CaSnN2 (Fdd2) / r2SCAN+rVV10 / density: 5.32 g/cm³ / cohesive energy: 4.46 eV/atom
Cd2AlAsS2 (Pmn21) / r2SCAN+rVV10 / density: 4.50 g/cm³ / energy above competing phases: 3 meV/atom / cohesive energy: 3.35 eV/atom
AgCo₂Ti₅C₅ (Pmma, orthorhombic) / DFT (PBEsol) (remark: the magnetic order is undecided) / magnetic moment: 0.22 μB per atom
CoCaC (P4₂/mmc, tetragonal) / r2SCAN meta-GGA (remark: not an altermagnet) / spin polarisation of a current along its best direction: 0.00 % / largest altermagnetic splitting: 0.00 eV / mean altermagnetic splitting: 0.000 eV